Calculated properties

According to r²SCAN, hexagonal Zn₄Sc₃Si₂ (P6̄2m) has a DOS within ~0.4 eV of EF of 0.332 states/eV per atom, an arithmetic mean of the Voigt and Reuss shear moduli of 78.19 GPa, a Young's modulus (Voigt–Reuss–Hill average) of 186.9 GPa, an elastic stiffness c11 of 192.3 GPa, an elastic stiffness c12 of 46.45 GPa and an elastic stiffness c13 of 64.12 GPa.
At the N12 level, hexagonal NiY₈ (P6̄2m) shows a DOS within ~0.4 eV of EF of 1.318 states/eV per atom.
According to HSE06, hexagonal InAu₂Sr (P6₃/mmc) has a DOS within ~0.4 eV of EF of 0.384 states/eV per atom.
According to r²SCAN, a copper atom occupying a gold lattice site in tetragonal AuPd₄Ba₂Ge₃ (P4̄m2) (1 in 4) has a DOS within ~0.4 eV of EF of 0.506 states/eV per atom.
At the r2SCAN+rVV10 level, tetragonal Al₅Ni₂CoRu₂ (P4mm) shows a DOS within ~0.4 eV of EF of 0.397 states/eV per atom.
According to SG4, a neutral Zr vacancy in Zr2Nb5C3 (R-3m) (40-atom cell) has a DOS within ~0.4 eV of EF of 0.761 states/eV per atom.
According to HSE06+D3(BJ), Li substituting for Nb (site 1 of 2) in NbSe2 (P63/mmc) (1 in 12) has a DOS within ~0.4 eV of EF of 0.489 states/eV per atom.
At the SCAN+rVV10 level, a neutral Hf vacancy in Hf3CrAl3Ge2 (P31m) (27-atom cell) shows a DOS within ~0.4 eV of EF of 0.409 states/eV per atom, a spin polarisation in the vicinity of the Fermi level of -29.47 %, a total magnetic moment per cell of 4.384 μB and a maximum local spin moment of 2.719 μB.
According to OFR2, Y4Rh3Pt (P4/mmm) has a DOS within ~0.4 eV of EF of 0.491 states/eV per atom.
According to r2SCAN+rVV10, a substitutional palladium impurity (12-fold site) in A15 wolfram (1 in 32) has a DOS within ~0.4 eV of EF of 0.441 states/eV per atom.
At the HSEsol level, a gold atom occupying a silver lattice site in cubic AgNi₄Zr (F4̄3m) (1 in 4) shows a DOS within ~0.4 eV of EF of 0.403 states/eV per atom.
At the r2SCAN+SOC level, Zn substituting for Ge in CaPtGeSi2 (I4mm) (1 in 9) shows a DOS within ~0.4 eV of EF of 0.269 states/eV per atom.
According to vdW-DF2, a neutral F interstitial in In2AlN2As (Imm2) (30-atom cell) has a DOS within ~0.4 eV of EF of 0.092 states/eV per atom.
At the r2SCAN+rVV10 level, an iron atom occupying a nickel lattice site in tetragonal NiPdGe (P4/nmm) (12.5% Fe) shows a DOS within ~0.4 eV of EF of 0.338 states/eV per atom.
At the PBEsol level, a silver atom occupying a copper lattice site in cubic Al₇Cu (Fm3̄m) (25% Ag) (remark: doubtful: the k-mesh, or the interpolation on it, may be too coarse) shows a DOS within ~0.4 eV of EF of 0.365 states/eV per atom.
According to r2SCAN+rVV10, an indium atom occupying a silicon lattice site in B20 nickel monosilicide (P2₁3) (1 in 16) (remark: doubtful: the average over energy may be far from the value at the Fermi level itself, and can even change the other way) has a DOS within ~0.4 eV of EF of 0.314 states/eV per atom.
According to r²SCAN, neutral antisite scandium on the antimony sublattice (site 1 of 3) in orthorhombic Sc₄Sb₃Se (Pmm2) (32-atom cell) has a DOS within ~0.4 eV of EF of 0.604 states/eV per atom.
According to rev-vdW-DF2, neutral antisite carbon on the titanium sublattice in trigonal NbTiCAs (P3̄m1) (32-atom cell) has a DOS within ~0.4 eV of EF of 0.413 states/eV per atom.
At the LAK level, a neutral Al interstitial in Y3Ir2NiAl3 (P31m) (27-atom cell) shows a DOS within ~0.4 eV of EF of 0.489 states/eV per atom.
At the rev-vdW-DF2 level, a silicon atom occupying a germanium lattice site in cubic IrGe₂ (Fm3̄m) (1 in 16) shows a DOS within ~0.4 eV of EF of 0.441 states/eV per atom.
At the r2SCAN+D3(BJ) level, monoclinic VMo₃S₂Se₆ (Pm) shows a DOS within ~0.4 eV of EF of 0.288 states/eV per atom.
At the r2SCAN+SOC level, tetragonal ordered Ca₄As₂.₅P₀.₅ (I4̄) shows a DOS within ~0.4 eV of EF of 0.640 states/eV per atom.
At the PBEsol level, CaInN (P4/nmm) shows a DOS within ~0.4 eV of EF of 0.151 states/eV per atom.
According to PBEsol, Cr substituting for V in A15 V3Si (Pm-3n) (8.33% Cr) (remark: doubtful: the cells may differ in a second way, such as a distortion that only some of them made, so their differences needn't come from the stated change) has a DOS within ~0.4 eV of EF of 1.188 states/eV per atom.
At the optB88-vdW level, neutral antisite ruthenium on the tungsten sublattice in rhombohedral Ru₃WGe₄ (R3) (32-atom cell) shows a DOS within ~0.4 eV of EF of 0.621 states/eV per atom.
At the PBEsol level, Zn25Cd2 (P1) (middle pair) shows a DOS within ~0.4 eV of EF of 0.209 states/eV per atom.
According to HSE06, triclinic Al₇Zn₄Y₃ (P1̄) has a DOS within ~0.4 eV of EF of 0.300 states/eV per atom.
At the HSE06 level, a neutral magnesium vacancy in orthorhombic PdPtMg₂ (Cmmm) (32-atom cell) shows a DOS within ~0.4 eV of EF of 0.196 states/eV per atom.
According to r²SCAN, MoSi (P4/nmm) has a DOS within ~0.4 eV of EF of 0.337 states/eV per atom.
At the r²SCAN level, C substituting for B in Mo5B2P (Fmmm) (1 in 8) shows a DOS within ~0.4 eV of EF of 0.624 states/eV per atom.
According to vdW-DF2, orthorhombic AgAu₅Pd₂ (Pbam) has a DOS within ~0.4 eV of EF of 0.386 states/eV per atom.
According to revTPSS, a zirconium atom occupying a tungsten lattice site in C14 WBe₂ (1 in 12) has a DOS within ~0.4 eV of EF of 0.298 states/eV per atom.